Simulation summary

YMnC2 (space group Cmcm, No. 63), (1 3 0) face by DFT (r2SCAN) → surface energy 1.64 J/m²
Cu6SnSb (space group P-6m2, No. 187) by DFT (r2SCAN) → density 9.04 g/cm³, energy above competing phases 66 meV/atom, cohesive energy 3.59 eV/atom, states at Fermi level 0.25 per eV per atom
Ta2W3Ge2Si8 (space group C2, No. 5) by r²SCAN+rVV10, with independent particles → film's extinction coefficient k at 365 nm 2.55, film's refractive index n at 365 nm 3.95
HgZnI4 (space group I-4, No. 82) by DFT (r2SCAN) → shear modulus 5 GPa, Young's modulus 13 GPa
Li3Pd4Be16Al (space group R3m) by DFT (r2SCAN) → formation energy -0.30 eV per atom
BaFe3PtSb12 (space group R-3) by DFT (r2SCAN) → density 8.24 g/cm³, energy above competing phases 17 meV/atom, cohesive energy 3.32 eV/atom
Si6As8Se3 (space group P31m, No. 157) by TASK → calculated excess of the least direct gap over the band gap in TASK 0.10 eV
Ni4TaNb3Sb4O24 (space group P2, No. 3), gap: HSE06, wavelength: 193, period: 100, width: 30, height: 170 by Meep, on r²SCAN+U with the gap of HSE06 → wire-grid extinction ratio at 193 nm 51.5 dB, wire-grid transmittance at 193 nm 24 %